DFT results

DFT (PBEsol) gives MnFeAl (P4/nmm) a lowest optical phonon frequency at Γ (imaginary shown as negative) of 147.0 1/cm.
BEEF-vdW gives a neutral Ti vacancy (site 1 of 3) in Ti5Ga2Sn (Fmmm) (32-atom cell, from the pure elements) (remark: doubtful: it includes the strain energy of another functional's geometry) a formation energy E_f of 1.77 eV.
HSE06 hybrid DFT predicts that CoCu2Al2 (I4mm) has a mean density of states in a window of roughly ±0.4 eV centred on EF of 0.259 states/eV per atom, an electron spin polarization in an energy window around EF of -33.26 % and a maximum site-projected spin moment of 1.606 Bohr magnetons.
r2SCAN meta-GGA gives the (001) surface of Ni3Si4 (C2/m) (9.0 Å film) an E_vac − EF of 4.41 eV.